Simulation summary

formula & symmetry & functional & calculated energy gap [eV] & experiment \\
\hline
WZnBa2O6 & No. 225 & r²SCAN+rVV10, corrected for spin-orbit coupling & 3.31 & - \\
Cr & No. 229 & DFT (PBE) & 0.00 & band gap = 0 eV (bcc, a metal, no gap) \\